Simulation summary

| Compound | Space group | Functional | Formation energy from the elements [eV per atom] |
|---|---|---|---|
| KZnAs | P4/nmm | DFT (r2SCAN) | -0.6 |
| MgNiIr₅CdB₂ | P2/m | hybrid DFT (HSE06) | -0.3 |
| Al₁₃AsP₁₀S₃ | P3 | r2SCAN+rVV10 | -0.8 |
| CuNb₃O₈ | Cmcm | DFT (r2SCAN) | -2.5 |
| CsPdGa2 | R-3m | r2SCAN+rVV10 | -0.4 |
| Sr2PtO4 | P-62m | DFT (r2SCAN) | -2.0 |
| Ba₃AuO₄ | Pmma | DFT (r2SCAN) | -2.3 |
| LiMn₂Si₂Te₆ | P312 | DFT (r2SCAN) | -0.4 |